{"compound": "Ca3MgCu2", "space_group": "P4/mmm", "system": "+0.5% biaxial strain in the (100) plane", "method": "DFT (r2SCAN)", "computed E_gap [eV]": 0.00}
{"compound": "Ni4PdPt3", "space_group": "#139", "method": "HSEsol", "computed E_gap [eV]": 0.00}
{"compound": "K2NaH2F", "space_group": "#8", "system": "-1.2% (001) biaxial strain", "method": "hybrid DFT (HSE06)", "computed E_gap [eV]": 4.46}
{"compound": "TlCl2Br", "space_group": "#8", "method": "r2SCAN+rVV10", "computed E_gap [eV]": 2.09}
{"compound": "K2CaCd2Te4", "space_group": "#12", "method": "DFT (r2SCAN)", "computed E_gap [eV]": 1.77}
{"compound": "orthorhombic silicon disulfide", "method": "HSE06+D3", "computed E_gap [eV]": 4.07}
{"compound": "In2GaN2As", "space_group": "#156", "system": "under +3% shear between [1-100] and [11-20]", "method": "hybrid DFT (HSE06)", "computed E_gap [eV]": 0.00}
{"compound": "HfZr2TiO8", "space_group": "Pm", "system": "+3% biaxial strain in the (001) plane", "method": "DFT (r2SCAN)", "computed E_gap [eV]": 3.71}
{"compound": "RuNiGe", "space_group": "P4/nmm", "method": "DFT (r2SCAN)", "computed E_gap [eV]": 0.00}
{"compound": "BeZn3SeTeS2", "space_group": "Pmm2", "method": "hybrid DFT (HSE06)", "computed E_gap [eV]": 2.04}
{"compound": "LaScGa2", "space_group": "#123", "method": "HISS", "computed E_gap [eV]": 0.00}
{"compound": "Sn4AsI3Br2", "space_group": "C2/m", "method": "evGW0@PBEsol", "computed E_gap [eV]": 0.83}